At the ωB97M(2)//PBE0-D3(BJ) level, the gas-phase reaction GeEt3 → GeEt2 + Et shows a bond dissociation enthalpy (BDE) at 298 K of 195.3 kJ mol⁻¹.
At the CCSD(T)//PBE0-D3(BJ) level, the gas-phase reaction Ca(OiPr)2 → Ca(OiPr) + OiPr (remark: not checked against measurements) shows a bond dissociation enthalpy (BDE) at 298 K of 413.9 kJ mol⁻¹.
At the r2SCAN-D4//PBE0-D3(BJ) level, the gas-phase reaction WF5(NHtBu) → WF5 + NHtBu (remark: not checked against measurements) shows a bond dissociation enthalpy (BDE) at 298 K of 330.0 kJ mol⁻¹.
At the CCSD(T)//PBE0-D3(BJ) level, the gas-phase reaction Li(acnac) → Li + acnac (acnac: 4-methylamino-3-penten-2-onato) (remark: not checked against measurements) shows a bond dissociation enthalpy (BDE) at 298 K of 435.7 kJ mol⁻¹.
At the ωB97M(2)//PBE0-D3(BJ) level, the gas-phase reaction B(SiMe3)3 → B(SiMe3)2 + SiMe3 (remark: not checked against measurements) shows a bond dissociation enthalpy (BDE) at 298 K of 351.1 kJ mol⁻¹.
At the r2SCAN-D4//PBE0-D3(BJ) level, the gas-phase reaction Ti(NHtBu)4 → Ti(NHtBu)3 + NHtBu (remark: not checked against measurements) shows a bond dissociation enthalpy (BDE) at 298 K of 331.4 kJ mol⁻¹.
According to CCSD(T)//PBE0-D3(BJ), the gas-phase reaction AsBr3 → AsBr2 + Br has a bond dissociation enthalpy (BDE) at 298 K of 239.8 kJ mol⁻¹.
At the ωB97M-V//PBE0-D3(BJ) level, the gas-phase reaction Hf(SiMe3)4 → Hf(SiMe3)3 + SiMe3 (remark: not checked against measurements) shows a bond dissociation enthalpy (BDE) at 298 K of 261.9 kJ mol⁻¹, a ΔrG (298 K, 1 bar) of 206 kJ mol⁻¹, a ΔrG (500 K, 1 bar) of 163 kJ mol⁻¹ and a ΔrG (700 K, 1 bar) of 122 kJ mol⁻¹.
According to ωB97M(2)//PBE0-D3(BJ), the gas-phase reaction ZnMe(iPr) → ZnMe + iPr (remark: the same calculation in ωB97M-V missed its lab check) has a bond dissociation enthalpy (BDE) at 298 K of 269.7 kJ mol⁻¹.
At the ωB97M-V//PBE0-D3(BJ) level, the gas-phase reaction Ga(NH2)2(NMe2) → Ga(NH2)(NMe2) + NH2 (remark: not checked against measurements) shows a bond dissociation enthalpy (BDE) at 298 K of 374.1 kJ mol⁻¹, a ΔrG (298 K, 1 bar) of 325 kJ mol⁻¹, a ΔrG (500 K, 1 bar) of 292 kJ mol⁻¹ and a ΔrG (700 K, 1 bar) of 259 kJ mol⁻¹.
At the ωB97M(2)//PBE0-D3(BJ) level, the gas-phase reaction HfCl3(OMe) → HfCl2(OMe) + Cl (remark: not checked against measurements) shows a bond dissociation enthalpy (BDE) at 298 K of 508.8 kJ mol⁻¹.
At the CCSD(T)//PBE0-D3(BJ) level, the gas-phase reaction HfF3Cl → HfF3 + Cl (remark: not checked against measurements) shows a bond dissociation enthalpy (BDE) at 298 K of 509.7 kJ mol⁻¹.